DFT results

Calculations on an interstitial Pd atom in Ta (P42/mnm, No. 136) with r2SCAN yield a Bader charge of Pd of -1.43 e, a magnetic moment of Pd of 0 μB, a relaxation volume of 19.6 Å³ and a shortest Pd-Ta distance of 2.41 Å.
With r2SCAN, we obtain for an interstitial Pd atom in NbSi2 (P6222, No. 180) a Bader charge of Pd of -2.21 e, a magnetic moment of Pd of 0 μB, a relaxation volume of 24.1 Å³, a shortest Pd-Si distance of 2.21 Å and a shortest Pd-Nb distance of 2.73 Å.